First-principles data

NH2/H-terminated Si(100)-(2×1) (one of each per dimer, all NH2 on the same side of the dimer row), surface Si atom (bonded to 3 Si, and to Cl of the adsorbate; 1.7 Å below the adsorbate-free surface's top heavy atom) beside reacted SiH2Cl2 (split into ClH4NSi (with NH2 from the slab, with no bond to the surface) and Cl (on Si)), 0.85 nm⁻² coverage
functional: r2SCAN+rVV10
remark: other products may be lower
minimum Si–Si bond length: 2.35 Å
upper end of the Si–Si bond-length range: 2.41 Å
d(Si–Cl_ads): 2.11 Å